DFT results

gas-phase oxidative addition of N2H4 to Ir(Me-amd)(CO)2, giving Ir(Me-amd)(NH2)2(CO)2, Me-amd: N,N'-dimethylacetamidinate
functional: ωB97X-D3(BJ)
charge on the iridium centre in the product by Hirshfeld partitioning: 0.32 e